mBEEF gives tetragonal ordered Si0.1Ge0.9 (space group I-4m2) (remark: doubtful: it includes the strain energy of another functional's geometry) a formation enthalpy of 0.0 eV atom⁻¹.
PET-OMAD-S (machine-learned potential) gives hexagonal KBaMo6Se6 (space group P-6) a formation enthalpy of -0.8 eV atom⁻¹.
HSE06 gives NaSrRhF6 (space group P312) a formation enthalpy of -2.9 eV atom⁻¹.
PBEsol+D3(BJ) gives AgSbS2 (space group P4mm) a formation enthalpy of -0.3 eV atom⁻¹. Measurements on AgSbS2 (phase not stated) find a formation enthalpy of -103 kJ/mol (298 K, EMF).
r2SCAN predicts that monoclinic Ca4Ir2Rh2AlGa (space group C2) (remark: doubtful: it includes the strain energy of another functional's geometry) has a formation enthalpy of -0.7 eV atom⁻¹.
HSE06+D3(BJ) gives CuGaTe2 (space group Pm) (remark: doubtful: it includes the strain energy of another functional's geometry) a formation enthalpy of -0.2 eV atom⁻¹. In the lab, CuGaTe2 (I-42d) shows a formation enthalpy of -168.2 kJ/mol.
r2SCAN gives orthorhombic Ba3Ni (space group Cmmm) a formation enthalpy of 0.1 eV atom⁻¹.
r2SCAN gives Zr3Au (space group P4/mmm) a formation enthalpy of -0.3 eV atom⁻¹.
r2SCAN gives CuGaO2 (space group C2) (C2 order) (remark: doubtful: it includes the strain energy of another functional's geometry) a formation enthalpy of -1.3 eV atom⁻¹.
SevenNet-0 (machine-learned potential) predicts that L21 MnIr2Si has a formation enthalpy of -0.5 eV atom⁻¹.
SCAN predicts that tetragonal SrRh4P3 (space group P4/mmm) (remark: doubtful: it includes the strain energy of another functional's geometry) has a formation enthalpy of -1.0 eV atom⁻¹.
PBEsol predicts that orthorhombic Ti3MoAlCo (space group Amm2) has a formation enthalpy of -0.3 eV atom⁻¹.
r2SCAN predicts that tetragonal HfVO4 (space group P-42_1m) has a formation enthalpy of -3.2 eV atom⁻¹.
HSE06 predicts that rock-salt HgO (space group Fm-3m) (started as I4/mmm) (remark: doubtful: it includes the strain energy of another functional's geometry) has a formation enthalpy of -0.1 eV atom⁻¹. In the lab, HgO (red, Pnma) shows a formation enthalpy of -90.79 kJ/mol (single crystal, 298.15 K).
PET-OMat-S (machine-learned potential) predicts that Zr8Ir5RhNi2 (space group Cm) has a formation enthalpy of -0.8 eV atom⁻¹.
HSE06 predicts that tetragonal GaAl4N2P3 (space group I-4m2) has a formation enthalpy of -0.7 eV atom⁻¹.
mBEEF gives monoclinic Cs2SrSnGeSe4 (space group Cm) (remark: doubtful: it includes the strain energy of another functional's geometry) a formation enthalpy of -1.1 eV atom⁻¹.
MACE-MPA-0 (machine-learned potential) predicts that cubic VW (space group Pm-3m) has a formation enthalpy of -0.1 eV atom⁻¹.
MACE-MPA-0 (machine-learned potential) gives trigonal Cd5SnS5Se (space group P3m1) a formation enthalpy of -0.5 eV atom⁻¹.
rev-vdW-DF2 gives MnPt2Se6 (space group C2/m) (spins ferromagnetic) a formation enthalpy of -0.4 eV atom⁻¹.
optB86b-vdW gives rhombohedral SnGeSeTe (space group R3m) (remark: doubtful: it includes the strain energy of another functional's geometry) a formation enthalpy of -0.3 eV atom⁻¹.
MACE-MPA-0+D3(BJ) (machine-learned potential) gives monoclinic Ag2SrCaMg2Si2N6 (space group C2) a formation enthalpy of -0.8 eV atom⁻¹.
LDA predicts that tetragonal Rb2NbSeCl5 (space group I4mm) (remark: doubtful: it includes the strain energy of another functional's geometry) has a formation enthalpy of -1.8 eV atom⁻¹.
r²SCAN+rVV10 predicts that hexagonal TaW3Te8 (space group P-6m2) has a formation enthalpy of -0.1 eV atom⁻¹.